Q: What does rVV10 give for HfPt₃Se₅Te₃ (space group P3m1, no. 156)?
A: The density of states within about 0.4 eV of the Fermi energy is 0.343 states/eV per atom.

Q: What does r2SCAN+rVV10 give for Ba substituting for Sr in SrCuCrAs2 (space group I-4m2) (1 in 5)?
A: The density of states within about 0.4 eV of the Fermi energy is 0.378 states/eV per atom, the spin polarisation in the vicinity of the Fermi level is 92.25 %, the net spin magnetic moment per cell is 15 μ_B and the largest local magnetic moment (spin contribution) is 3.202 μ_B.

Task: estimate the DFT-r2SCAN result for a neutral H interstitial (Hᵢ) in MgIrZn₂O₆ (space group R3, no. 146) (40-atom host supercell).
Answer: density of states within about 0.4 eV of the Fermi energy 0.528 states/eV per atom

Q: What does vdW-DF-cx give for N substituting for C in Ti2GaC MAX phase (space group P63/mmc) (1 in 8)?
A: The density of states within about 0.4 eV of the Fermi energy is 0.376 states/eV per atom.

Q: What does DFT-PBEsol give for a Sn atom occupying an Al lattice site (Sn_Al) in Ag₅Al (space group Cm, no. 8) (1 out of 6)?
A: The density of states within about 0.4 eV of the Fermi energy is 0.260 states/eV per atom.

Q: What does WC give for β-MoGe2 (space group I4/mmm)?
A: The density of states within about 0.4 eV of the Fermi energy is 0.259 states/eV per atom.

Q: What does WC give for a neutral Ta self-interstitial (Taᵢ) in Ba₃Sc₂TaO₉ (space group P3̄m1, no. 164) (30-atom host supercell)?
A: The density of states within about 0.4 eV of the Fermi energy is 0.129 states/eV per atom.

Task: estimate the vdW-DF3-opt1 result for a Si atom occupying a C lattice site (Si_C) (site 2 of 6) in Al₄Hf₂ZrC₆ (space group R3m, no. 160) (1 out of 24).
Answer: density of states within about 0.4 eV of the Fermi energy 0.134 states/eV per atom

Task: estimate the DFT-r2SCAN result for Sr₄Cu₁₅AgAs₈ (space group Cm, no. 8).
Answer: density of states within about 0.4 eV of the Fermi energy 0.222 states/eV per atom

Task: estimate the DFT-r2SCAN result for neutral Ti on the Mo site (Ti_Mo) in Ti₃MoC₄ (space group R3̄m, no. 166) (32-atom host supercell).
Answer: density of states within about 0.4 eV of the Fermi energy 0.246 states/eV per atom

Task: estimate the DFT-PBEsol result for an As atom occupying a Si lattice site (As_Si) in Mg₂LaSi₂ (space group I4/mmm, no. 139) (dopant: As, 4.17%).
Answer: density of states within about 0.4 eV of the Fermi energy 0.426 states/eV per atom

Task: estimate the DFT-PBEsol result for HfPtPd₂ (space group P4/mmm, no. 123) (remark: doubtful: the average over energy may be far from the value at the Fermi level itself, and can even change the other way).
Answer: density of states within about 0.4 eV of the Fermi energy 0.332 states/eV per atom

Task: estimate the OFR2 result for a neutral Ta vacancy (site 2 of 2) in Hf3Ta2S3Se7 (space group P3m1) (45-atom cell).
Answer: density of states within about 0.4 eV of the Fermi energy 0.251 states/eV per atom

Task: estimate the DFT (LDA) result for Ti₆C₅O (space group C2/m, no. 12).
Answer: density of states within about 0.4 eV of the Fermi energy 0.281 states/eV per atom

Task: estimate the DFT-HSE06 result for a neutral H interstitial (Hᵢ) in La₂Ir₂Ni (space group C2/m, no. 12) (30-atom host supercell).
Answer: density of states within about 0.4 eV of the Fermi energy 0.405 states/eV per atom

Task: estimate the DFT-PBEsol result for a neutral W vacancy (V_W) in TiNbWN₃ (space group P6̄, no. 174) (36-atom host supercell) (remark: doubtful: the average over energy may be far from the value at the Fermi level itself, and can even change the other way).
Answer: density of states within about 0.4 eV of the Fermi energy 0.205 states/eV per atom